According to HSE06 hybrid DFT, interstitial O in Y2WO6 [P212121] has a trap level Et − Ev (+/2+) of 1.39 eV, a trap depth Ec − Et (+/2+) of 3.60 eV, a trap level Et − Ev (0/+) of 1.67 eV, a trap depth Ec − Et (0/+) of 3.32 eV, a trap level Et − Ev (2-/0) of 2.73 eV and a trap depth Ec − Et (2-/0) of 2.25 eV.
At the HSE06 hybrid DFT level, a (100)-oriented TiFe2O5 surface [C2/c, No. 15] (top layer O, then Fe, O and TiO, from the bulk band edges) shows an electron affinity χ of 4.09 eV.
According to r2SCAN meta-GGA, the (010) surface of V6Si5 [Ibam] (ending in half a plane of Si over VSi) has a surface energy γ of 2.12 J m-2.
At the r²SCAN with HSE06 band edges level, interstitial hydrogen (H_i) in stannite-type ZnCu2GeSe4 (in the growth that favours it most) shows a defect formation energy at mid-gap of 1.67 eV.
At the HSE06 hybrid DFT level, the (010) surface of CsFe2Se3 [Cmcm] (ending in Cs over Se, from the bulk band edges) shows an electron affinity χ of 3.11 eV.
At the r²SCAN with HSE06 band edges level, a vacant nitrogen site (Va_N) in Mg3CaGeN4 [Cm, No. 8] (site 2a at 0.73 0 0.33, in equilibrium with the phases into which the crystal would decompose) (remark: further charges may be stable) shows a defect formation energy at mid-gap of 1.55 eV.
According to HSE06 hybrid DFT, the (310) surface of AgNbO(SeO3)2 [Cmcm] (ending in OSe (out of O2Se) over 2 O, half a plane of Ag, Se, 2 O, O (out of O2Se) and Nb2O2, from the bulk band edges) has an ionisation energy of 6.25 eV.
At the r²SCAN with HSE06 band edges level, a silicon-for-nitrogen substitution (Si_N) in VSr2N3 [C2/c, No. 15] (site 8f at 0.22 0.34 0.37) shows a trap level Et − Ev (2+/3+) of 0.78 eV, a trap depth Ec − Et (2+/3+) of 1.76 eV, a trap level Et − Ev (+/2+) of 1.07 eV, a trap depth Ec − Et (+/2+) of 1.47 eV, a trap level Et − Ev (-/+) of 1.84 eV and a trap depth Ec − Et (-/+) of 0.70 eV.